InZr4SbN2 [P-6m2, No. 187] by r²SCAN → Re ε_r at 633 nm wavelength -0.88, imaginary permittivity ε″ at 633 nm 22
NbMnMg2N4 [P2/m, No. 10] by r²SCAN → Re ε_r at 633 nm wavelength 8.5, imaginary permittivity ε″ at 633 nm 4.1
WTaO6 [Fm-3m, No. 225] by r²SCAN → Re ε_r at 633 nm wavelength 4.6, imaginary permittivity ε″ at 633 nm 0.08
Mg5Sc [P4/mmm, No. 123] by r²SCAN → Re ε_r at 633 nm wavelength -24, imaginary permittivity ε″ at 633 nm 22